| compound | space group | system | functional | remark | result |
|---|---|---|---|---|---|
| SrAu5Zn | I-4m2 | (100) surface, 10.7 Å film | hybrid DFT (HSE06) | - | work function 4.42 eV |
| Ge1 N8 Si3 Sn2 | R3m | neutral v_{N} center (next to 1 Ge and 3 Si), 28 atoms per supercell, pure elements as reference | r2SCAN+rVV10 | - | formation energy 3.61 eV |
| Sb3AsS6 | Pmc21 | sheet, 1 layer | HISS | - | calculated smallest direct gap 1.936 eV |
| Al2 Au2 U1 (110) surface | Cmme | 4.3 Å thick layer | DFT (LDA) | not the ground state | work function 4.40 eV |
| Al1 Pd8 (001) surface | I4/mmm | 3.9 Å thick layer | SG4 | - | density of states within about 0.2 eV of the Fermi level 1.378 states/eV per atom |
| Co1 Mo1 Ni2 (001) surface | Cmcm | 6.2 Å thick layer | DFT (r2SCAN) | - | work function 5.09 eV |
| C2 Ga1 Ta3 | P6_3/mmc | - | DFT (r2SCAN) | - | density of states within about 0.4 eV of the Fermi level 0.202 states/eV per atom |
| Cu1 Ge1 Ni5 Sc2 | Cm | - | DFT-PBEsol | - | formation energy -0.44 eV/atom |